DFT results

Within LAK + Boltzmann transport with a constant relaxation time, L12 MgAg3 (r2SCAN-relaxed structure) (remark: the same calculation in r2SCAN missed its lab check on Hall coefficients for a constant mean free path) is found to have an ordinary Hall coefficient R0 in the weak-field limit at 295 K (negative for electron-like carriers) of -0.545 ×10⁻¹⁰ m³/C.
Within r2SCAN + spin-orbit coupling + Boltzmann transport with a constant mean free path, Zr5Sn3C in P63/mcm (r2SCAN-relaxed structure) (remark: the same calculation in r2SCAN missed its lab check; so anisotropic that a polycrystal's value can lie far from the mean) is found to have an ordinary RH (B ∥ a, B → 0, 295 K) of -2.06 ×10⁻¹⁰ m³/C, a low-field ordinary Hall coefficient RH at 295 K for B ∥ c of -7.97 ×10⁻¹⁰ m³/C and a direction-averaged ordinary low-field Hall coefficient RH at 295 K (negative for electrons) of -4.03 ×10⁻¹⁰ m³/C.